r2SCAN run on orthorhombic Pt2Rh2Ru (Immm, orthorhombic) finished: mean Bader basin volume (Ru) = 13.4 Å³, mean Bader basin volume (Rh) = 13.5 Å³, mean Bader basin volume (Pt) = 15.5 Å³
r2SCAN run on hexagonal pentacopper silicide (P-62m, hexagonal) finished: mean Bader basin volume (Cu) = 11.2 Å³, mean Bader basin volume (Si) = 13.1 Å³
r2SCAN run on triclinic ZnAgF5 (P-1, triclinic) finished: mean Bader basin volume (Ag) = 13.9 Å³, mean Bader basin volume (Zn) = 8.7 Å³, mean Bader basin volume (F) = 14.3 Å³
r2SCAN+U run on tetragonal CaCuCmO3Cl (P4/nmm, tetragonal) finished: mean Bader basin volume (Ca) = 12.4 Å³, mean Bader basin volume (Cu) = 10.3 Å³, mean Bader basin volume (Cm) = 16.5 Å³, mean Bader basin volume (O) = 12.2 Å³, mean Bader basin volume (Cl) = 27.3 Å³
r2SCAN run on Ta3NbC2As2 (P3m1) finished: mean Bader basin volume (Ta) = 12.5 Å³, mean Bader basin volume (Nb) = 12.6 Å³, mean Bader basin volume (C) = 11.8 Å³, mean Bader basin volume (As) = 20.2 Å³
r2SCAN run on orthorhombic IrZr6C4 (Cmcm, orthorhombic) finished: mean Bader basin volume (Zr) = 13.0 Å³, mean Bader basin volume (Ir) = 28.3 Å³, mean Bader basin volume (C) = 15.0 Å³
r2SCAN+rVV10 run on triclinic C26H26Br2CuN6O2S2 (P-1, triclinic) finished: mean Bader basin volume (N) = 12.6 Å³, mean Bader basin volume (H) = 5.8 Å³, mean Bader basin volume (Cu) = 10.1 Å³, mean Bader basin volume (C) = 9.8 Å³, mean Bader basin volume (O) = 15.1 Å³, mean Bader basin volume (S) = 25.7 Å³
r2SCAN+rVV10 run on Ce4RuAt5 (C2/m) finished: mean Bader basin volume (Ce) = 24.6 Å³, mean Bader basin volume (Ru) = 33.5 Å³, mean Bader basin volume (At) = 51.2 Å³